Calculated properties

C7H7NO2 [P2_1] | r²SCAN+rVV10 | electron density of states mass: 5.0 m_e | effective density of conduction states at 300 K: 2.8e+20 per cm³ | distance to the next conduction band: 0.00 eV | hole mass: 4.1 m_e | hole density of states mass: 11 m_e | effective density of valence states at 300 K: 9e+20 per cm³